Computed values

compound; symmetry; case; functional; remark; result
monoclinic Cu2CdIn2Se5; Cm; (010) surface plane, 6.2 Å thick film; GGA-PBEsol; -; CBM depth below vacuum 4.59 eV
Cu3Au-type TiIr3; -; -; r²SCAN; -; density of states within about 0.4 eV of the Fermi energy 0.705 states/eV per atom
orthorhombic Ti3Fe; Cmcm; neutral interstitial Fe (Fe_i), 24 atoms/cell; GGA-PBEsol; -; density of states within about 0.4 eV of the Fermi energy 1.130 states/eV per atom
tetragonal BeCd2SeTe2; I-4m2; B-on-Be substitution (BBe), 1 in every 5 substituted; vdW-DF3-opt2; -; "computed widest band gap in the vicinity of the Fermi level 0.648 eV; computed HOMO-LUMO gap 0.000 eV"
Ta5VMo4; P4/mmm; -; BEEF-vdW; -; density of states within about 0.2 eV of the Fermi energy 0.910 states/eV per atom
trigonal La9In3C2; P-3m1; neutral vacancy on the La sublattice (VLa) (14-fold site), 28-atom supercell, elemental reference states; r²SCAN; -; defect formation energy 2.11 eV
rhombohedral BaIrNiCu; R3m; (11-20) surface plane, 6.3 Å thick film; HSE; -; vacuum work function 3.08 eV
monoclinic Ba2CuP2O8; C2/m; (001) surface plane, 13.2 Å thick film; GGA-PBEsol; not the ground state; net magnetization 0.08 μ_B/atom